Cd8Mg2S6TeSe3 (Pm, #6) (under an applied pressure of 2 GPa) was studied in GLLB-SC, where its calculated band-gap energy equals 1.85 eV. Within TM, W2Si (P-31m, #162) is found to have a density of states N(E) averaged over approximately E_F ± 0.2 eV of 0.405 states/eV per atom. Within PBEsol+DMFT, Cr3Pb2As2O2 (I-4m2, #119) (-3% (001) biaxial strain, out-of-plane dimension fixed) is found to have a maximum PM-phase persistent d-shell moment of 3.617 Bohr magnetons and a maximum short-time (τ = 0) d-shell moment of 3.730 Bohr magnetons. SrCaRu2O6 (P4/mmm) was studied in PBEsol+DMFT, where its maximum PM-phase persistent d-shell moment equals 1.054 Bohr magnetons, its maximum short-time (τ = 0) d-shell moment equals 1.777 Bohr magnetons and its quasiparticle mass enhancement 1/Z equals 2.251. Within HSE, CrTa4VB6 (P2/m) is found to have a density of states N(E) averaged over approximately E_F ± 0.4 eV of 0.210 states/eV per atom. Mn5Ni6Si (Immm) was studied in MACE-MPA-0 (machine-learned potential), where its volume per atom equals 12.3 Å³/atom. Ga2HfF8 (C2/m, #12) was studied in GGA-PBEsol (remark: doubtful), where its unit cell dimension c equals 5.177 angstrom and its average nearest-neighbor distance equals 1.977 angstrom. YSbSe3 (Cc) was studied in GGA-PBEsol, where its calculated minimum direct energy gap equals 0.638 eV.